Calculated properties

[PBEsol] Na2Ga2SSe3 (C2): hole mass (harmonic mean over directions) = 0.492 m_e, shear modulus (Hill average) = 7.44 GPa, Young's modulus (Hill average) = 20.64 GPa, Poisson's ratio (Hill average) = 0.387, longitudinal speed of sound in a polycrystal = 3.278 km/s
[r2SCAN] HfGeN2O (I4mm): hole mass (harmonic mean over directions) = 0.633 m_e
[LDA] Ca3SnPb2Se6 (C2/m) (remark: doubtful: the gap is so narrow that the bands may be inverted): hole mass (harmonic mean over directions) = 0.073 m_e
[r2SCAN] LiLa2AuO2Te2 (P-4m2): hole mass (harmonic mean over directions) = 0.435 m_e
[PBEsol] CsAuBr6 (R-3) (remark: doubtful): hole mass (harmonic mean over directions) = 1.725 m_e
[PBEsol] Fr4ZnAs2 (R-3m) (remark: doubtful: the gap is so narrow that the bands may be inverted): hole mass (harmonic mean over directions) = 0.822 m_e
[r2SCAN+D3(BJ)] ScAlCl6 (C2): hole mass (harmonic mean over directions) = 1.602 m_e
[BEEF-vdW] Hf3ZrCl8 (R3m): hole mass (harmonic mean over directions) = 0.628 m_e, shear modulus (Hill average) = 19.75 GPa, Young's modulus (Hill average) = 49.67 GPa, elastic constant C11 = 135.7 GPa, elastic constant C12 = 23.56 GPa, elastic constant C13 = 8.93 GPa